{"compound": "BaW2TeO9", "space_group": "P21", "system": "electrons", "method": "r2SCAN+SOC", "S (300 K, doping 1e+18 cm⁻³) [μV/K]": -733, "S (300 K, doping 1e+19 cm⁻³) [μV/K]": -534, "S (300 K, doping 1e+20 cm⁻³) [μV/K]": -338, "S (300 K, doping 1e+21 cm⁻³) [μV/K]": -149}
{"compound": "Y2Ti2O5Se2", "space_group": "#139", "system": "n-type conduction", "method": "HSE06+SOC", "S (300 K, doping 1e+18 cm⁻³) [μV/K]": -558, "S (300 K, doping 1e+19 cm⁻³) [μV/K]": -360, "S (300 K, doping 1e+20 cm⁻³) [μV/K]": -169, "S (300 K, doping 1e+21 cm⁻³) [μV/K]": -29}